DFT results

With rev-vdW-DF2//r2SCAN+rVV10, we obtain for Hf(NEt2)4 adsorbed on Si(100)-(2×1), with one OH and one H on each dimer, and every OH on the same side of the row (coverage 0.42 per nm², reacted: HfC16H41N4 (with H from the surface, on O)) (remark: not checked against measurements; other products may be lower) an adsorption energy with surface reaction, referenced to the gas-phase molecule (exothermic negative) of -1.81 eV. With PBE0-D3(BJ)//ωB97X-D3(BJ), we obtain for the unimolecular decomposition of SiCl₃(SH)(g) to SiCl₂(SH)(g) and Cl(g) (remark: not checked against measurements) a BDE(0 K) of 4.51 eV.